Calculated properties

c-boron nitride, H$_\text{i}$–V$_\text{N}$, charge +1, spin 1/2, about C3v symmetry, nucleus: B with 3 N at 1.49 to 1.51 Å, 1.98 Å from the atom with the most spin, mean of 3 alike by HSE06 hybrid DFT (remark: in a test radical the isotropic part was over 25% off the all-electron value) => isotropic hyperfine parameter a for ¹¹B 43.9 MHz, b(¹¹B) (A∥ = a + 2b) 12.1 MHz